Calculated properties

## CeFeGe2 (space group Cmcm)
r²SCAN results
E_form: -0.38 eV atom⁻¹

## Cd4SSe3 (space group Pmm2)
HSE results
E_form: -0.77 eV atom⁻¹

## TaPd2Au (space group R-3m)
PET-MAD-S 1.6 (machine-learned potential) results
E_form: -0.17 eV atom⁻¹

## Rb2AgBr7 (space group I4/mmm)
r²SCAN results
E_form: -1.04 eV atom⁻¹

## Sr2GeO2S2 (space group C2/m)
PBEsol+D3 results
E_form: -2.11 eV atom⁻¹

## SrAl2SnO6 (space group P-3m1)
rev-vdW-DF2 results
E_form: -2.57 eV atom⁻¹

## Ti4ZrFe5 (space group P4/mmm)
MACE-MPA-0 (machine-learned potential) results
E_form: -0.34 eV atom⁻¹

## Zr3NO (space group R-3)
DFT-LDA results
remark: doubtful: it includes the strain energy of another functional's geometry
E_form: -2.25 eV atom⁻¹

## Ni3Te4 (space group C2/m)
DFT-LDA results
E_form: -0.11 eV atom⁻¹

## Al4Bi3Sb (space group I4mm)
r²SCAN results
remark: doubtful: it relaxed to a cell whose proportions differ from the given one's by over 8%
E_form: 0.02 eV atom⁻¹

## ZrGa6 (space group Fm-3m)
MS2 results
remark: doubtful: it includes the strain energy of another functional's geometry
E_form: -0.26 eV atom⁻¹

## Ba2SiTeSe3 (space group P21/m)
OFR2 results
remark: doubtful: it includes the strain energy of another functional's geometry
E_form: -1.49 eV atom⁻¹

## Rb2CdGeTe4 (space group I-42m)
SCAN results
remark: doubtful: it includes the strain energy of another functional's geometry
E_form: -0.69 eV atom⁻¹

## FeGeAl (space group I4mm)
WC results
remark: doubtful: it includes the strain energy of another functional's geometry
E_form: -0.18 eV atom⁻¹

## MgAu4P2 (space group P4_2/mnm)
MACE-MPA-0 (machine-learned potential) results
E_form: -0.03 eV atom⁻¹

## Ba3GaO (space group Pm-3m)
DFT-LDA results
E_form: -1.27 eV atom⁻¹

## V3Ga3Al2 (space group Pmmm)
r2SCAN+SOC results
E_form: -0.21 eV atom⁻¹

## Ta2Al2O2BrCl7 (space group P1)
r2SCAN+rVV10 results
E_form: -1.73 eV atom⁻¹

## CsAuO (space group Cmcm)
r²SCAN results
E_form: -0.94 eV atom⁻¹

## C12H8AgN5Te3 (space group C2)
r²SCAN results
remark: doubtful: it includes the strain energy of another functional's geometry
E_form: 0.15 eV atom⁻¹

## Cs2Sn2O5 (space group C2/m)
r²SCAN results
E_form: -1.71 eV atom⁻¹

## IrGe2 (space group Fm-3m)
HSE results
E_form: -0.31 eV atom⁻¹

## Pb3Sn2ZnS6 (space group C2/m)
GGA-PBEsol results
E_form: -0.50 eV atom⁻¹

## C7H4Br2Se (space group P21/m)
HSE06+D3(BJ) results
E_form: 0.17 eV atom⁻¹